| Formula | Space group | Case | Method | Remark | Result |
|---|---|---|---|---|---|
| Pd2In | Pnma | averaged over orientations, single crystal with fully diffuse surfaces | r²SCAN + spin-orbit coupling + a Boltzmann size-effect model | not checked against measurements; its bulk resistivity comes from a calculation that missed its lab check | square-wire resistivity at 295 K and 5 nm linewidth 46.4 micro-ohm cm; square-wire resistivity at 295 K and 10 nm linewidth 30.3 micro-ohm cm; square-wire resistivity at 295 K and 20 nm linewidth 22.1 micro-ohm cm; square-wire resistivity at 295 K and 50 nm linewidth 17.1 micro-ohm cm |
| beta-gallium(III) oxide | - | C-Sn pair (C_O–Sn_Ga), minimum-energy configuration at every charge state | r2SCAN | not checked against measurements | lowest principal value of the force dipole tensor at defect charge q = +1, Fermi level at the top of the valence band (positive when it dilates the crystal) 0.2 eV; elastic dipole tensor, middle principal component, q = +1, E_F at VBM, positive if the defect expands the lattice 16.8 eV; most positive principal value of the elastic dipole tensor for charge state +1, Fermi level pinned at the VBM (positive for an expansive defect) 17.7 eV |
| tungsten carbide | P-6m2 | unsupported 0.71-nm-thick nanosheet with (0001) faces, made, thickness 5 atomic layers, two W-terminated surfaces, plus an ordered top-side Cl adlayer, areal density 6.8 at./nm², T = 300 K, I ∥ [11-20] | r2SCAN | not checked against measurements; the adsorbed atoms are so close that they probably repel and overlap | conductance per unit width in the ballistic limit (Fermi energy shifted by -0.2 eV) 4.18 G₀/nm; conductance per unit width in the ballistic limit (Fermi energy shifted by -0.1 eV) 4.32 G₀/nm; conductance per unit width in the ballistic limit (Fermi energy shifted by +0.1 eV) 4.51 G₀/nm; conductance per unit width in the ballistic limit (Fermi energy shifted by +0.2 eV) 4.18 G₀/nm |
| a single Pt adatom on Ir(110) | - | - | transition-state theory on r²SCAN+rVV10 with PBEsol's prefactor | this method missed its lab check on barriers; the program warned about an electronic state; the slab's magnetism may be an artefact | hopping rate per path in the second easiest direction at 25 °C 5.9e-13 s⁻¹; hopping rate per path in the second easiest direction at 100 °C 4.8e-08 s⁻¹; hopping rate per path in the second easiest direction at 250 °C 0.019 s⁻¹; hopping rate per path in the second easiest direction at 400 °C 24 s⁻¹ |
| α-cristobalite SiO2(101) with 4.9 single silanols per nm² | - | band of the Si-O stretch of OH bonded to Si (mixed with the bend of OH bonded to Si; motion of the slab's own bonds; 7 modes per cell) at the reacting site before the step O-SiMe3* + BCl3 → O-BCl2* + SiMe3Cl (earlier: SiMe3(NMe2) binds at O-H and loses NMe2 as HNMe2), 1.6 nm² cell | PBEsol | not checked against measurements; rough, from few k-points | I_IR per cell (in-plane, x + y) 660 km/mol |
| gallium(III) arsenide | - | Cu-Sn pair (Cu_Ga–Sn_Ga), charge state -1 | r2SCAN | - | average Bader charge of 4 Ga atoms 5.2 Å from the defect center 0.66 e; Bader charge on a single Ga atom at 5.9 Å from the defect centre 0.66 e |
| Si2H6* → 2 SiH3* on Cp-precovered Mo(110) (2.3 Cp/nm²) | - | A = 1.75 nm² | harmonic transition-state theory on r²SCAN+rVV10//rev-vdW-DF2 | the same calculation in rev-vdW-DF2 missed its lab check on clean surfaces' barriers; the path may rise further; only an estimate, as no saddle converged | common logarithm of the rate constant of the back reaction in s⁻¹ per site, at 300 °C and unit coverages -26.8 |
| porous organosilica glass (SiCOH) with Me/Si = 2/3 (simulation cell: Si27C18O45H54) | - | reaction Si-CH3 + CH3OH → Si-OCH3 + CH4 of one molecule with one Si-CH3 bond, site selected as typical, Si–C distance 1.84 Å, first shell of 3 O and 1 C for the attacked Si, 3 H and 1 Si for the leaving C, Si–C–neighbor angles 109°, 111°, 112° | r²SCAN+rVV10 | this method missed its lab check on reaction energies; the glass is a bond-switching model | reaction free energy ΔG (T = 25 °C, p = 1 bar for each gas, byproduct desorbed into the gas) -1.19 eV; reaction free energy ΔG (T = 400 °C, p = 1 bar for each gas, byproduct desorbed into the gas) -1.10 eV; reaction free energy ΔG (T = 900 °C, p = 1 bar for each gas, byproduct desorbed into the gas) -0.98 eV |
| Ge(100)-(2×1), with one H on each dimer atom | - | etch step (*Ge)2(*GeH)Ge• + HCl(g) → (*Ge)2(*GeH)GeCl + H(g) (the dangling bond taking Cl from HCl), 1.28 nm² cell | HSE06-D3(BJ)//r²SCAN+rVV10 | its k-points omit Γ, so the gap may be too wide | lowest unoccupied orbital energy ε_LUMO of the slab relative to E_vac (post-step, any volatile product removed) -3.67 eV |
| copper dialuminide | I4/mcm | Mn substitutional on Cu (Mn_Cu), modelled in a 96-site supercell of the θ phase | r2SCAN | not checked against measurements | stabilization energy relative to Mn occupying Al's site, at the Al-rich limit 0.20 eV |
| (0001) face of beta-Si3N4 carrying 6.0 OH sites and 6.0 NH sites per nm² | - | band of the Si-O stretch of OH bonded to Si (3 modes per cell) at the reacting site after the step O-H* + Hf(NMe2)4 → O-Hf(NMe2)3* + HNMe2, simulation cell of 1.5 nm² | PBEsol | such values missed their lab check in r2SCAN+rVV10; the product may have lower forms | intensity-weighted ⟨ν̃_harm⟩ 902 cm-1 |
| the gas-phase ligand exchange IrHF5 + AlH3 → IrH2F4 + AlH2F | - | - | CCSD(T)//ωB97X-D3(BJ) | not checked against measurements; strong spin-orbit coupling is left out; its basis overbinds saddles with such heavy atoms, so the barrier is probably too low | enthalpy of TS 1 of 2 at 298 K relative to the separated reactants, quartet surface -299.0 kJ mol⁻¹ |